Calculated properties

pair of neutral He and Nb atoms in vacuum, lowest electronic state found, relative to the separate atoms by scalar-relativistic MP2 (remark: not checked against measurements) -> interaction energy (0.7 Å apart) 74.09 eV, interaction energy (0.8 Å apart) 46.86 eV, interaction energy (0.9 Å apart) 30.46 eV, interaction energy (1 Å apart) 19.88 eV, interaction energy (1.1 Å apart) 12.77 eV, interaction energy (1.2 Å apart) 8.036 eV
gaseous AlH2(NCO)⁻, doublet, anion of: dihydrido(isocyanato)aluminium by ωB97X-D3(BJ) -> Hirshfeld charge on the Al atom 0.00 e, Hirshfeld charge on each H atom -0.23 e, Hirshfeld charge on the isocyanato ligand -0.53 e, Hirshfeld spin population on the Al atom 0.82, Hirshfeld spin population on each H atom 0.05, Hirshfeld spin population on the isocyanato ligand 0.08
indium gallium oxide (amorphous, 1 In per 1 Ga), O atom (neighbours In at 2.11 Å (which has 4 O), In at 2.11 Å (6 O), In at 2.12 Å (6 O); 2.83 Å from the defect) at an O vacancy holding one H (charge -1; as H on metal; the missing O was bonded to 2 In and 1 Ga; nearest metals In at 1.8 Å, In at 2.1 Å, Ga at 2.1 Å, In at 3.7 Å and Ga at 3.7 Å) by LAK ΔSCF on r2SCAN geometries (remark: not checked against measurements; a learned potential made the glass; metals trap two of the electrons, and in HSE06 such forms are almost never as stable as charge +1; without the cell's charged background, about 0.2 eV higher per unit of positive charge) -> core-level O 1s binding-energy shift (relative to its element's mean in the defect-free film) -0.97 eV
ε-ZrH₂ (I4/mmm) by RPBE//rev-vdW-DF2 (remark: not checked against measurements) -> harmonic free energy of formation at 200 °C (from solid Zr and H2 gas at 1 bar) -0.227 eV/atom, harmonic free energy of formation at 300 °C (from solid Zr and H2 gas at 1 bar) -0.177 eV/atom, harmonic free energy of formation at 400 °C (from solid Zr and H2 gas at 1 bar) -0.127 eV/atom
gas-phase reaction Hf(NMe2)(OMe)3 → Hf(OMe)3 + NMe2 by PBE0-D3(BJ) -> Hf-N distance to the leaving ligand in the reactant 2.033 Å, total Wiberg-Mayer bond order to the leaving ligand 0.92, relaxed force constant of the bond that breaks 309 N/m, Bader charge on the leaving ligand in the reactant -0.61 e, electronic dissociation energy to unrelaxed fragments 388 kJ/mol
V_O+H complex in a-InZnO with In:Zn = 1:2, mean over sites, Fermi level at the conduction band minimum, against ½O2 and ½H2 by DFT (r2SCAN) (remark: a learned potential made the glass; not checked against measurements; some of its traps are shallow in r2SCAN, and may ionise in a larger cell) -> formation energy (charge -1) 4.87 eV
reaction C2H4* → 2 CH2* on Ni-terminated δ-Ni2Si(100) (axes b < a < c) by r2SCAN+rVV10//rev-vdW-DF2 (remark: the same calculation in rev-vdW-DF2 missed its lab check) -> activation barrier from the adsorbed reactant 1.72 eV, energy of the transition state relative to the gas-phase reactant 0.19 eV
gas-phase dissociative ionization e⁻ + BMe2(OtBu) → BMe2 + OtBu⁺ (rearranged) + 2 e⁻ by PBE0-D3(BJ)//ωB97X-D3(BJ) (remark: not checked against measurements) -> thermochemical threshold energy at 0 K 11.45 eV
clean Ru(0001), inhibitor layer of butyl(dimethylamino)dimethylsilane (bound by SiMe2(nBu)(NMe2) → SiC8H20N* + ½ H2), 1.57 nm² cell by rev-vdW-DF2//r2SCAN+rVV10 (remark: r2SCAN+rVV10 missed its lab check on layers' densities and losses) -> saturation coverage (until sites run out or further molecules gain over 1.4 eV less than the first) 1.9 molecules per nm²
gas-phase reaction Ru(dmbd)(CO)2 + Si(NH2)(OSiH3)3 → RuH(NHSi(OSiH3)3)(dmbd)(CO)2, second reactant: a molecular model of an amino group on oxide; surface modeled: silicon oxynitride; dmbd: 2,3-dimethylbutadiene by ωB97X-D3(BJ) -> Hirshfeld charge on the Ru in the first reactant 0.30 e, H-N distance (reacting bond in the second reactant) 1.01 Å, H-N Mayer bond order (reacting bond in the second reactant) 0.93
gas-phase dissociative ionization e⁻ + SH(OiPr) → SH + OiPr⁺ (rearranged) + 2 e⁻ by PBE0-D3(BJ)//ωB97X-D3(BJ) (remark: not checked against measurements) -> thermochemical threshold energy at 0 K 8.14 eV
Si-for-Al substitution at the coincidence-type interphase boundary between (110)-oriented NiAl and (0001)-oriented Ru, one solute atom per 0.93 nm², matched at 8:15 surface cells, rotated by 30°, Ru strained by -0.2% and -2.2% by DFT (r2SCAN) (remark: not checked against measurements; an idealized interface, with no sites tried inside the Ru; the conductor would break within itself first) -> free-surface segregation energy from a substitutional site in bulk NiAl (negative if bound) (solute on the Ru fracture surface) 1.33 eV